Simulation summary

rhombohedral PtHf2Se6 (R-3, no. 148), at the lattice parameters of Hf2ZrSe6
functional: r2SCAN+D3(BJ)
lowest Γ-point phonon frequency excluding acoustic modes (imaginary reported as negative): 48.16 cm⁻¹

L12 TiCo3 (Pm-3m)
functional: GGA-PBEsol
remark: doubtful: the run may have ended in a false, metastable or unconverged electronic or spin state
lowest Γ-point phonon frequency excluding acoustic modes (imaginary reported as negative): 191.6 cm⁻¹

orthorhombic NiSi2 (Pnnm, no. 58), at the lattice parameters of PtSi2
functional: MACE-MPA-0 (machine-learned potential)
lowest Γ-point phonon frequency excluding acoustic modes (imaginary reported as negative): 88.22 cm⁻¹

fluorite-type BaF2, (110) plane strained biaxially by +0.8%
functional: r2SCAN meta-GGA
lowest Γ-point phonon frequency excluding acoustic modes (imaginary reported as negative): 179.2 cm⁻¹
average κL at 300 K: 7.061 W/(m·K)
average lattice thermal conductivity of the isotopically pure crystal at 300 K: 7.080 W/(m·K)
experiment: unstrained BaF2 (cubic, Fm-3m): thermal conductivity = 11.7 W/(m K) (286 K)

Ca3NBi (P63/mmc), on the lattice of Ca3NSb
functional: HSE06 hybrid DFT
lowest Γ-point phonon frequency excluding acoustic modes (imaginary reported as negative): 53.46 cm⁻¹

monoclinic Zn2HgCdSe4 (Cm, no. 8), -2% [100] uniaxial strain
functional: HSE06 hybrid DFT
lowest Γ-point phonon frequency excluding acoustic modes (imaginary reported as negative): 28.40 cm⁻¹

tetragonal ordered Mg0.2Cd0.8O (I-4, no. 82)
functional: PBEsol0+SOC
lowest Γ-point phonon frequency excluding acoustic modes (imaginary reported as negative): 86.02 cm⁻¹

In3Al2P4Sb (Imm2)
functional: PET-OMat-S (machine-learned potential)
lowest Γ-point phonon frequency excluding acoustic modes (imaginary reported as negative): 44.29 cm⁻¹

cubic AlZnMg (F-43m, no. 216)
functional: AM05
lowest Γ-point phonon frequency excluding acoustic modes (imaginary reported as negative): 221.0 cm⁻¹

gamma-N, at 2 GPa
functional: r2SCAN+D3(BJ)
lowest Γ-point phonon frequency excluding acoustic modes (imaginary reported as negative): 87.43 cm⁻¹

orthorhombic BFCl2 (Cmcm, no. 63)
functional: HSE06+D3
lowest Γ-point phonon frequency excluding acoustic modes (imaginary reported as negative): 21.09 cm⁻¹

rhombohedral Al3InAs2Sb2 (R3m, no. 160), (0001) plane strained biaxially by -3%
functional: HSE06 hybrid DFT
lowest Γ-point phonon frequency excluding acoustic modes (imaginary reported as negative): 41.66 cm⁻¹